Simulation summary

With r2SCAN+rVV10, we obtain for a Pca2_1 Hf0.5Zr0.5O2(111) ferroelectric capacitor with Pt(111) electrodes under short-circuit boundary conditions (6 cation planes thick, ordered alloy, fcc Pt strained to fit the film, abrupt single-domain model, polarization counted from cubic fluorite, polarized from bottom to top, with one O vacancy just under cation plane 3 from the bottom (by its place in the cubic fluorite), on a site that is fourfold in the bulk, one per 45 Å², neutral cell, planes counted from the interface that the polarization points away from) (remark: not checked against measurements; an electrode reconstructed) a mean QTAIM charge of the cations in cation plane 1 of 2.57 e, a mean QTAIM charge of the cations in cation plane 2 of 2.67 e, a mean QTAIM charge of the cations in cation plane 3 of 2.67 e, a mean QTAIM charge of the cations in cation plane 4 of 2.68 e, a mean QTAIM charge of the cations in cation plane 5 of 2.67 e and a mean QTAIM charge of the cations in cation plane 6 of 2.58 e.
Calculations on a zero-bias MIM junction of FE ZrO2(001) (Pca2_1) with Mo(110) on both sides (8 cation planes thick, bcc Mo strained to fit the film, abrupt single-domain model, polarization counted from cubic fluorite, with 1 O removed for each outermost cation at its top interface, polarized toward the top interface, planes counted from the interface that the polarization points away from) with r2SCAN+rVV10 (remark: not checked against measurements) yield a mean QTAIM charge of the cations in cation plane 1 of 2.42 e, a mean QTAIM charge of the cations in cation plane 2 of 2.68 e, a mean QTAIM charge of the cations in cation plane 3 of 2.68 e, a mean QTAIM charge of the cations in cation plane 4 of 2.68 e, a mean QTAIM charge of the cations in cation plane 5 of 2.68 e and a mean QTAIM charge of the cations in cation plane 6 of 2.68 e.
Calculations on (001)-oriented polar orthorhombic Hf0.5Zr0.5O2 (space group Pca2_1) between short-circuited oxygen-terminated RuO2(100) electrodes (8 cation planes thick, ordered alloy, rutile RuO2 strained to fit the film, abrupt single-domain model, polarization counted from cubic fluorite, with 1 O added for each outermost cation at its top interface, polarized toward the top interface, planes counted from the interface that the polarization points away from) with r2SCAN+rVV10 (remark: not checked against measurements) yield a mean QTAIM charge of the cations in cation plane 1 of 2.65 e, a mean QTAIM charge of the cations in cation plane 2 of 2.66 e, a mean QTAIM charge of the cations in cation plane 3 of 2.67 e, a mean QTAIM charge of the cations in cation plane 4 of 2.67 e, a mean QTAIM charge of the cations in cation plane 5 of 2.67 e and a mean QTAIM charge of the cations in cation plane 6 of 2.67 e.
Calculations on a shorted capacitor of wurtzite Al0.67Sc0.33N (0001) between Ti-ended TiN(111) electrodes (8 cation planes thick, ordered alloy with zigzag chains of the rarer cation, rock-salt TiN strained to fit the film, abrupt single-domain model, polarized from bottom to top, with one added H atom in the top electrode, one per 55 Å², neutral cell, planes counted from the interface that the polarization points away from) with r2SCAN+rVV10 (remark: not checked against measurements; the electrode is strained by up to 5.6%) yield a mean QTAIM charge of the cations in cation plane 1 of 2.15 e, a mean QTAIM charge of the cations in cation plane 2 of 2.23 e, a mean QTAIM charge of the cations in cation plane 3 of 2.23 e, a mean QTAIM charge of the cations in cation plane 4 of 2.23 e, a mean QTAIM charge of the cations in cation plane 5 of 2.23 e and a mean QTAIM charge of the cations in cation plane 6 of 2.23 e.
With r2SCAN+rVV10, we obtain for a zero-bias MIM junction of FE HfO2(111) (Pca2_1) with Ru(0001) on both sides (6 cation planes thick, hcp Ru strained to fit the film, abrupt single-domain model, polarization counted from cubic fluorite, polarized from bottom to top, with one O vacancy just under cation plane 2 from the bottom (by its place in the cubic fluorite), on a site that is threefold in the bulk, one per 45 Å², neutral cell, planes counted from the interface that the polarization points away from) (remark: not checked against measurements; the defect may be spread over several sites) a mean QTAIM charge of the cations in cation plane 1 of 2.50 e, a mean QTAIM charge of the cations in cation plane 2 of 2.65 e, a mean QTAIM charge of the cations in cation plane 3 of 2.66 e, a mean QTAIM charge of the cations in cation plane 4 of 2.66 e, a mean QTAIM charge of the cations in cation plane 5 of 2.66 e and a mean QTAIM charge of the cations in cation plane 6 of 2.51 e.